{"compound": "Sc2TaBiN4", "space_group": "P-6m2", "system": "+3% uniaxial strain along [1-100], other dimensions held", "method": "DFT-PBE", "density of electronic states g(E) within roughly 0.2 eV on either side of the Fermi level [states/eV per atom]": 0.277, "strain energy per atom [meV per atom]": 11.62, "uniaxial normal stress (compression negative) [GPa]": 9.923}
{"compound": "In2Te3", "system": "2D sheet", "method": "DFT-PBE", "density of electronic states g(E) within roughly 0.2 eV on either side of the Fermi level [states/eV per atom]": 0.376}
{"compound": "Pd2GeSi", "space_group": "P4/mmm", "system": "at 8 GPa", "method": "BLYP", "density of electronic states g(E) within roughly 0.2 eV on either side of the Fermi level [states/eV per atom]": 0.526, "average band velocity magnitude at E_F [10⁵ m/s]": 6.109}
{"compound": "triclinic AgSnF6", "space_group": "P-1", "system": "+3% isotropic strain within the (001) plane", "method": "DFT-PBEsol", "density of electronic states g(E) within roughly 0.2 eV on either side of the Fermi level [states/eV per atom]": 0.757, "strain energy per atom [meV per atom]": 3.219, "average in-plane normal stress (+ tensile, − compressive) [GPa]": 1.046}
{"compound": "trigonal CoCuAl", "space_group": "P3m1", "method": "SCAN", "density of electronic states g(E) within roughly 0.2 eV on either side of the Fermi level [states/eV per atom]": 0.462, "average band velocity magnitude at E_F [10⁵ m/s]": 4.367, "near-E_F spin polarization [%]": -13.30, "largest on-site spin moment [Bohr magnetons]": 1.554}
{"compound": "hexagonal La2Mn2I", "space_group": "P-6m2", "method": "DFT-PBEsol", "density of electronic states g(E) within roughly 0.2 eV on either side of the Fermi level [states/eV per atom]": 1.100}
{"compound": "tetragonal PbSn", "space_group": "P4/mmm", "method": "optB88-vdW", "remark": "doubtful", "density of electronic states g(E) within roughly 0.2 eV on either side of the Fermi level [states/eV per atom]": 0.665, "average band velocity magnitude at E_F [10⁵ m/s]": 11.17}
{"compound": "tetragonal LaPt2Si2", "space_group": "I4/mmm", "system": "cell parameters taken from LuPt2Si2", "method": "r²SCAN+D3(BJ)-ATM", "density of electronic states g(E) within roughly 0.2 eV on either side of the Fermi level [states/eV per atom]": 0.563}
{"compound": "tetragonal Sr3Zr3In2N2", "space_group": "P-4m2", "system": "-1.2% isotropic strain within the (001) plane", "method": "DFT-PBEsol", "density of electronic states g(E) within roughly 0.2 eV on either side of the Fermi level [states/eV per atom]": 0.543, "strain energy per atom [meV per atom]": 3.416, "average in-plane normal stress (+ tensile, − compressive) [GPa]": -2.076}
{"compound": "AlB2-type NbB2", "system": "+1% uniaxial deformation along [0001]", "method": "DFT-PBEsol", "density of electronic states g(E) within roughly 0.2 eV on either side of the Fermi level [states/eV per atom]": 0.342, "average band velocity magnitude at E_F [10⁵ m/s]": 8.261, "strain energy per atom [meV per atom]": 1.040, "uniaxial normal stress (compression negative) [GPa]": 3.760}
{"compound": "Sn2SiC", "space_group": "R3m", "method": "DFT (LDA)", "density of electronic states g(E) within roughly 0.2 eV on either side of the Fermi level [states/eV per atom]": 0.389, "average band velocity magnitude at E_F [10⁵ m/s]": 7.601}
{"compound": "tetragonal BaSrRu2O6", "space_group": "P4/mmm", "system": "-4.5% isotropic strain within the (001) plane", "method": "WC", "density of electronic states g(E) within roughly 0.2 eV on either side of the Fermi level [states/eV per atom]": 0.705}